Calculated properties

| formula | system | functional | remark | initial-state In 1s core-level binding energy shift relative to the In average in the defect-free film [eV] | initial-state chemical shift of the In 1s XPS binding energy from the same atom's defect-free value [eV] |
|---|---|---|---|---|---|
| amorphous InGaZnO4 cooled from the melt at 270 K/ps | In atom (bonded to 4 O and 1 H; to 6 O without the defect; 1.98 Å from the defect) at an O vacancy holding one H (charge -1; as H on metal; the missing O was bonded to 2 In, 1 Ga and 1 Zn; nearest metals Zn at 1.8 Å, In at 1.8 Å, Ga at 1.9 Å, In at 2.7 Å and Ga at 3.3 Å) | DFT (r2SCAN) | not checked against measurements; a learned potential made the glass; it may ionize in a larger cell; metals trap two of the electrons, and in HSE06 such forms are almost never as stable as charge +1; includes a lasting rearrangement of the glass; without the cell's charged background, about 0.2 eV higher per unit of positive charge; with the core hole its sign may differ | 0.33 | 0.04 |
| amorphous In-Ga-Zn oxide (In:Ga:Zn = 3:1:1) | In atom (bonded to 5 O; to 6 O without the defect; 2.63 Å from the defect) at an O vacancy (charge +2; the missing O was bonded to 3 In; nearest metals In at 2.6 Å, In at 2.6 Å, In at 2.7 Å, In at 3.1 Å and In at 3.5 Å) | DFT (r2SCAN) | not checked against measurements; a learned potential made the glass; without the cell's charged background, about 0.2 eV higher per unit of positive charge; with the core hole its sign may differ | 0.34 | 0.30 |
| amorphous InGaZnO_x (In/Ga/Zn molar ratio 4/1/1) | In atom (neighbours O at 2.07, 2.11, 2.13, 2.19 and 2.27 Å; nearest metal In at 3.13 Å; 3.12 Å from the defect) at interstitial H (charge +1; as a hydroxyl; nearest metals In at 2.7 Å, In at 2.8 Å, In at 2.9 Å, In at 3.0 Å and In at 3.1 Å) | DFT (r2SCAN) | not checked against measurements; a learned potential made the glass; includes a lasting rearrangement of the glass; without the cell's charged background, about 0.2 eV higher per unit of positive charge; with the core hole its sign may differ | -0.34 | 0.23 |
| amorphous InGaZnO_x (In/Ga/Zn molar ratio 1/2/1) | In atom (bonded to 5 O; 2.94 Å from the defect) at an O vacancy (charge +2; the missing O was bonded to 2 In and 1 Ga; nearest metals Ga at 2.0 Å, In at 2.0 Å, In at 2.9 Å, In at 3.4 Å and Ga at 3.5 Å) | DFT (r2SCAN) | not checked against measurements; a learned potential made the glass; includes a lasting rearrangement of the glass; without the cell's charged background, about 0.2 eV higher per unit of positive charge; with the core hole its sign may differ | -0.19 | -0.13 |
| amorphous InGaZnO_x (In/Ga/Zn molar ratio 2/1/1) | In atom (bonded to 6 O; 2.62 Å from the defect) at interstitial H (charge +1; as a hydroxyl; nearest metals In at 2.6 Å, In at 2.7 Å, In at 2.7 Å, Zn at 2.8 Å and Ga at 3.2 Å) | DFT (r2SCAN) | not checked against measurements; a learned potential made the glass; without the cell's charged background, about 0.2 eV higher per unit of positive charge; with the core hole its sign may differ | 0.12 | 0.37 |